Q: What does r²SCAN ΔSCF give for the O atom (of those within 4 Å) whose 1s level changes most at an O vacancy holding two H (charge 0) in amorphous oxide of In and Ga in the atomic ratio 2:1 (remark: not checked against measurements; a learned potential made the glass; some sites aren't minima in HSE06; some sites include a lasting rearrangement of the glass)?
A: The avg. ΔBE(O 1s) (8 sites, vs. mean O BE of the defect-free film) is -0.09 eV, the O 1s chemical shift with respect to the average O 1s binding energy in the defect-free film, lowest of 8 sites is -0.84 eV, the shift in O 1s core-electron binding energy (ΔCEBE) from the O average of the film without defects, maximum of 8 sites is 0.40 eV and the intersite spread in the chemical shift of the O 1s photoelectron binding energy (1σ, 8 sites) is 0.37 eV.

Q: What does transition-state theory with Eckart tunneling on PBE0-D3(BJ)//ωB97X-D3(BJ) give for gas-phase ligand exchange between Si(CH₂CH₃)(CH₃)₃ and Zn(C₂H₅)₂ to form Si(CH₂CH₃)₂(CH₃)₂ and Zn(C₂H₅)(CH₃) (remark: not checked against measurements)?
A: The log10 k at 100 °C (high-pressure limit, k in cm³ molecule⁻¹ s⁻¹) is -45.4, the log10 k at 200 °C (high-pressure limit, k in cm³ molecule⁻¹ s⁻¹) is -39.3, the log10 k at 300 °C (high-pressure limit, k in cm³ molecule⁻¹ s⁻¹) is -35.4 and the log10 k at 400 °C (high-pressure limit, k in cm³ molecule⁻¹ s⁻¹) is -32.6.

Q: What does HSE06 give for the Be-S pair (BeC–SC) in C in Fd3̄m (in its lowest form at each charge)?
A: The lowest of the three principal elastic dipole components, charge -1, Fermi level pinned to the VBM (positive = lattice dilation) is 21.6 eV, the elastic dipole tensor, middle principal component, q = -1, EF at VBM, positive if the defect expands the lattice is 26.5 eV and the maximum eigenvalue of the elastic dipole tensor Pij for q = -1 and EF = E_VBM (positive = expansive) is 49.2 eV.

Task: estimate the HSE06 result for the Be-Ti pair (BeAl–TiAl) in wurtzite AlN (charge -1, spin 1/2, about Cs symmetry, nucleus: Al with 4 N at 1.85 to 1.90 Å, 3.22 Å from the atom with the most spin, mean of 2 alike) (remark: the sign means little, as η is near 1).
Answer: e²qQ/h of ²⁷Al -2.33 MHz and EFG asymmetry parameter η 0.92

Task: estimate the r²SCAN ΔSCF on r²SCAN+rVV10 geometries result for a C atom (bonded to 2 H, O and C; one of 5 alike) of intact adsorbed Ta(OEt)5 on α-cristobalite SiO2(101) with 4.9 single silanols per nm² (coverage 0.61 per nm²) (remark: not checked against measurements).
Answer: core-level C 1s binding-energy shift (relative to C bonded to 2 H, O and C in gaseous Ta(OEt)5) -0.28 eV

Q: What does r²SCAN on HSE06 geometries give for Sn on Ge's site next to a vacancy of Si in zinc-blende SiGe in F-43m (an ordered alloy, charge +1, spin 1/2, about Cs symmetry, nucleus: Si with 4 Ge at 2.39 to 2.40 Å, 2.4 Å from the atom with the most spin, mean of 2 alike) (remark: sensitive to the k-mesh)?
A: The N↑ − N↓ in the atom's Voronoi cell is 0.033 electrons.

Q: What does HSE06 give for W replacing Si (WSi) in 3C-SiC in F4̄3m (3C polytype, charge 0, spin 1, about Td symmetry, nucleus: C with 4 Si at 1.88 to 1.89 Å, 4.78 Å from the atom with the most spin, mean of 12 alike)?
A: The A(¹³C) principal value (smallest in magnitude) is 2.32 MHz, the ¹³C hyperfine principal value A2 (intermediate in magnitude) is 2.36 MHz, the ¹³C hyperfine principal value Azz (largest in magnitude) is 3.15 MHz and the core polarisation term of the ¹³C isotropic HFCC is -0.06 MHz.

Q: What does dielectric-dependent r²SCAN hybrid on r²SCAN geometries give for Ta interstitial at the perfect 60° dislocation in Si in Fd3̄m (Burgers vector 1/2⟨110⟩, line along ⟨110⟩, glide plane (111), core structure: glide set, with a 5/7 ring and its core atoms paired along the line, one defect per 15.4 Å of line) (remark: the same calculation in r2SCAN missed its lab check)?
A: The defect–dislocation interaction energy at EF = Eg/2 above the VBM, attraction counted as positive, charge +1 at the core and 0 in bulk is 0.83 eV.

Q: What does transition-state theory on HSE06-D3(BJ)//r²SCAN+rVV10 give for the etch step (*Ge)3GeCl + HF(g) → (*Ge)2GeClF + *GeH (HF breaking the Ge-Ge back bond) on Ge(111) whose top-layer Ge atoms each carry one H (1.25 nm² cell) (remark: r2SCAN+rVV10 missed its lab check on barriers)?
A: The lg(r/s⁻¹) per free surface site at 25 °C, starting from the gas at a pressure of 1 Torr is -31.2, the lg(r/s⁻¹) per free surface site at 250 °C, starting from the gas at a pressure of 1 Torr is -16.6, the lg(r/s⁻¹) per free surface site at 600 °C, starting from the gas at a pressure of 1 Torr is -8.7, the log10 of the first-order rate constant in s⁻¹ for reaction of the adsorbed reactant at 25 °C is -26.1 and the log10 of the first-order rate constant in s⁻¹ for reaction of the adsorbed reactant at 250 °C is -9.8.

Q: What does HSE06+D3(BJ) + transition-state theory with a kT/h prefactor give for an O vacancy near the interface of amorphous HfO2 on monolayer MoS2 (2.1 Å into the amorphous HfO2 from interface 1, total charge +1, reaction: H in the O vacancy → the vacancy + H on a nearby anion) (remark: one path at one site in one model; the path may cross electronic states; may include a change elsewhere in the stack; not checked against measurements)?
A: The log10 of the forward rate constant (s⁻¹) from the ZPE-corrected barrier at 125 °C is -18.5 and the log10 of the forward rate constant (s⁻¹) from the ZPE-corrected barrier at 400 °C is -5.5.

Task: estimate the HSE06-D3(BJ) on r²SCAN+rVV10 geometries result for a SnSSe (Se-Sn-S from the bottom) on GaSe bilayer in AbbA CaB stacking (sites lettered from the bottom, anions in capitals, strained to a common lattice) (remark: not checked against measurements; sensitive to the layer spacing, which this method didn't relax).
Answer: energy measured from the AbbA BcA stacking sequence 2.99 meV per unit cell

Q: What does rev-vdW-DF2 give for cyclo[CCCHCCH(O)CH]* on Ir(100)?
A: The Bader charge on the adsorbate (net) is -1.00 e, the ΔΦ (after minus before adsorption) at one adsorbate per 1.19 nm² is -0.50 eV and the highest unscaled harmonic adsorbate frequency ω_max is 3046 cm^-1.